First-principles data

DFT (PBE) run on α-cristobalite silicon(IV) oxide (P41212, #92), (001) slab, 6.9 Å thick (remark: doubtful: it includes the strain energy of another functional's geometry) finished: surface energy σ = 2.1 J m-2 [experiment: SiO2 (phase not stated): mean surface energy 0.287 J/m² (surface free energy in vacuo)]